Calculations on Fe1 Ge1 Ru1 Ti1 (F4̄3m, no. 216) (+1.5% uniaxial strain along [001]) with PET-OMat-S (machine-learned potential) yield a volume of 13.3 Å³ per atom. Calculations on fcc Au (+3% uniaxial strain along [110], other dimensions held) with r²SCAN (remark: doubtful) yield an energy relative to the unstrained cell of 8.545 meV/atom. With mBEEF, we obtain for SrSnNb2O8 (C2/m) a volume of 16.7 Å³ per atom. With GGA-PBEsol, we obtain for ordered Mg₀.₅Hg₀.₂₅Zn₀.₂₅S (R3m, no. 160) (remark: doubtful) a mean electronic relative permittivity of 5.805, a mean lattice thermal conductivity at 300 K of 3.649 W/(m K), a lattice thermal conductivity across the c axis at 300 K of 4.965 W/(m K), a mean lattice thermal conductivity at 300 K with a single isotope of each element of 3.745 W/(m K) and a long-wavelength refractive index (mean over directions) of 2.409. Calculations on Br2 Cl4 Hf1 K2 (I4/m, no. 87) (on the lattice of Rb2HfCl4Br2) with DD-RSH-CAM yield a calculated band gap of 6.99 eV. Calculations on PtAuAgIn (P42/mmc) with HSE06 (remark: doubtful: the k-mesh, or the interpolation on it, may be too coarse) yield a density of states within about 0.2 eV of the Fermi level of 0.362 states/eV per atom. Calculations on ordered PbS₀.₂Se₀.₄Te₀.₄ (R3̄m, no. 166) with r²SCAN yield a volume of 30.9 Å³ per atom. Calculations on Mg3TiRh4 (P4/mmm) with LDA yield an energy of formation of -0.64 eV per atom. Calculations on Ca1 Ga2 Se4 (I422, no. 97) with LDA yield a lowest optical phonon at the zone centre (negative if imaginary) of 65.22 cm⁻¹. Calculations on Se2 Ti3 (I4/mmm, no. 139) with HSE06+D3(BJ) yield a volume of 16.8 Å³ per atom. With GGA-PBEsol, we obtain for H6 Mg1 Sr2 (P3̄m1, no. 164) an energy of formation of -0.49 eV per atom. With HSEsol, we obtain for AlSb (P63/mmc) (+1% biaxial strain in the (0001) plane) a lowest optical phonon at the zone centre (negative if imaginary) of 109.7 cm⁻¹.